1. ruthenium (0001) surface, bare before adsorption, with 7.9 × 10¹⁴ Br atoms/cm² adsorbed, removal of one surface atom as RuBr4(g), 0.76 nm² cell: r2SCAN+rVV10 (remark: not checked against measurements; an upper bound) lowest removal energy found among the sites, with any ligands supplied by the surface 8.70 eV
2. (101)-oriented alpha-cristobalite SiO<sub>2</sub> with 4.9 Q3 Si-OH surface sites per nm², band of the antisymmetric N-H stretch of NH2 bonded to Hf and N (one mode per cell) at the reacting site after the step O-HfCl3* + N2H4 → O-HfCl2(NHNH2)* + HCl (earlier: HfCl4 binds at O-H and loses Cl as HCl), 1.6 nm² cell: DFT (PBEsol) (remark: not checked against measurements; the product may have lower forms) IR intensity per cell with the field normal to the surface 4.2 km/mol
3. W (110), bare, reaction MoO2Cl2 → MoO2Cl* + Cl*, 1.13 nm² cell, gas at 10 Pa: transition-state theory on r2SCAN+rVV10 (remark: this method missed its lab check on sticking probabilities; an upper limit; no saddle was found; the adsorbed molecule has a nearly broken bond) lg(r<sub>net</sub> / s⁻¹) per site, competing pathways excluded, T = 150 °C 4.3, lg(r<sub>net</sub> / s⁻¹) per site, competing pathways excluded, T = 250 °C 4.2, lg(r<sub>net</sub> / s⁻¹) per site, competing pathways excluded, T = 350 °C 4.2, lg(r<sub>net</sub> / s⁻¹) per site, competing pathways excluded, T = 450 °C 4.1
4. Al on Pt's site in a stack of amorphous HfO2 between Pt(111) electrodes, in the electrode's outer plane at interface 1, at a site bonded to 1 O + 9 Pt, 9.9×10¹³ per cm²: LAK (remark: one site in one model; run without spin) Bader partial charge of Al 2.35 e
5. low-density amorphous InGaZnO<sub>4</sub> (5.24 g/cm³), O atom (bonded to 3 Ga; 3.80 Å from the defect) at an O vacancy holding one H (charge +1; as H on metal; the missing O was bonded to 2 In and 1 Ga; nearest metals In at 2.0 Å, Ga at 2.0 Å, In at 2.1 Å, Ga at 3.0 Å and In at 3.5 Å): DFT (r2SCAN) (remark: not checked against measurements; a learned potential made the glass; without the cell's charged background, about 0.2 eV higher per unit of positive charge; with the core hole its sign may differ) ΔE<sub>B</sub>(O 1s, initial state) with respect to the pristine-film O average 0.17 eV, initial-state O 1s core-level binding energy shift relative to the same atom in the defect-free structure -0.46 eV
6. molybdenum (100) surface, bare before adsorption, with 7.6 × 10¹⁴ S atoms/cm² adsorbed, 0.79 nm² cell: r2SCAN+rVV10 (remark: r2SCAN+rVV10's magnetism here may be an artefact; this method missed its lab check on level shifts) work function 4.53 eV, work function change relative to the unmodified surface 0.38 eV
7. monoclinic hafnium dioxide, Sc-on-Hf substitution (ScHf), charge 0, spin 1/2, about C1 symmetry, nucleus: O with 3 Hf at 2.04 to 2.19 Å, 2.7 Å from the atom with the most spin: r2SCAN on HSE06 geometries (remark: a lower, rearranged state exists) Voronoi atomic spin population ρ 0.072 electrons
8. Si<sub>3</sub>Ge (P-4m2) doped with indium to 2.5×10²⁰ cm⁻³ (0.694% of the silicon sites), ordered alloy, periodic array of neutral dopants, site beside 2 Si and 2 Ge, at the undoped r2SCAN lattice, a competing form, moved to the site beside 4 Si, site symmetry -42m: DFT (r2SCAN) (remark: not checked against measurements) energy relative to the preferred form with site symmetry mm2 0.19 eV, average distance from In to its nearest neighbors 2.522 Å, displacement of the In atom from its ideal lattice site 0.00 Å
9. free-standing ZrO<sub>2</sub> slab (parent phase: tetragonal P42/nmc, orientation: (100), cation layers: 8), indexed on a 3.6 × 3.6 × 5.2 Å cell, with 1 HCl taken up on each face per 37 Å² cell: one-shot HSE06 on r2SCAN+rVV10 orbitals and geometries (remark: this method missed its lab check; sensitive to the arrangement of H; the k-mesh can miss a band edge) IP (bulk VBM, average of both sides) 8.91 eV
10. nickel monosilicide (Pnma), MnP-type structure, axes b < a < c, in biaxial tension in (010), equal strains in the plane, free along its normal: RPBE (remark: not well converged with the k-mesh, so an early peak may not be real) average in-plane true stress at 0.8% biaxial strain 0.90 GPa, average in-plane true stress at 1.4% biaxial strain 1.59 GPa, average in-plane true stress at 1.7% biaxial strain 1.86 GPa, average in-plane true stress at 2% biaxial strain 1.85 GPa, average in-plane true stress at 2.5% biaxial strain 1.65 GPa, average in-plane true stress at 3% biaxial strain 1.75 GPa
11. carbon (Fd-3m), substitutional Mo impurity (MoC), neutral, 2 unpaired electrons: hybrid DFT (HSE06) (remark: from a small supercell, whose images affect the defect strongly) diagonal element of the isotropic on-site force-constant matrix of Mo 41.6 eV/Å²
12. amorphous indium-gallium oxide (3:1 In:Ga), In atom (bonded to 4 O at 1.97 to 2.10 Å), defect-free, quenched sample 4: HSE06 on r2SCAN geometries (remark: such values missed their lab check, which had only other elements; a learned potential made the glass) nuclear quadrupole interaction constant C_Q(¹¹⁵In) -323 MHz
13. Si(100)-(2×1):H with one H on each dimer atom, etch step (*Si)2(*SiH)SiH + HF(g) + H2O(g) → (*Si)(*SiH)SiHF + *SiH + H2O(g) (HF breaking the Si-Si back bond, with H2O as the proton's relay), 1.18 nm² cell: ωB97M-V//r2SCAN+rVV10 with a CCSD(T) cluster correction (remark: r2SCAN+rVV10 missed its lab check on barriers) forward activation barrier starting from the adsorbed reactant 1.85 eV, transition-state energy relative to the separated reactants 1.17 eV, activation energy of the reverse reaction, measured from the adsorbed products 1.95 eV
14. AlN(10-10) surface with one terminal Al-F bond per top-layer Al and one terminal N-H bond per top-layer N, etch step *NH + HF(g) → F (on 1 Al) + *NH-H (HF splitting its H-F bond), 0.93 nm² cell: transition-state theory on HSE06-D3(BJ)//r2SCAN+rVV10 (remark: not checked against measurements) common logarithm of the rate in s⁻¹ per empty site for crossing the barrier from the gas at 1 Torr and 25 °C -20.1, common logarithm of the rate in s⁻¹ per empty site for crossing the barrier from the gas at 1 Torr and 250 °C -10.5, common logarithm of the rate in s⁻¹ per empty site for crossing the barrier from the gas at 1 Torr and 600 °C -5.4, log₁₀[k(25 °C)/s⁻¹] for reaction from the adsorbed complex -17.7, log₁₀[k(250 °C)/s⁻¹] for reaction from the adsorbed complex -5.1, log₁₀[k(600 °C)/s⁻¹] for reaction from the adsorbed complex 1.5
15. alpha-trisilicon tetranitride, O interstitial defect (O<sub>i</sub>): DFT (r2SCAN) (remark: the spin is unsure; a lower state may be missing) number of unpaired spins in charge state +1 1, number of unpaired spins in charge state 0 0.0, number of unpaired spins in charge state -2 0.0, m<sub>loc</sub>(O), q = +1, PAW-sphere projection 0.56 Bohr magnetons
16. MoO<sub>2</sub>(OH)-OMoO<sub>2</sub>OH + HF<sub>2</sub>⁻ + NH<sub>4</sub>⁺ reaction (aqueous, Mo-O cleavage, MoO<sub>3</sub> cluster model), 3 further explicit waters, etchant at 1 mol/L, its parts already together, a path on which the metal first binds the new group: PBE0-D3(BJ)/SMD//B3LYP-D4 (remark: this method missed its lab check; the change with temperature is unreliable; the metal has fewer neighbors than in many solids, so may react far more easily than its film; the metal may hold too few waters; ωB97M-V's barriers on metals are below measured ones; forms with a further bridge, which can be much lower, were left out) log10(k<sub>Eyring</sub>/s⁻¹) per bond at 80 °C with 1 mol/L pre-associated etchant 9.3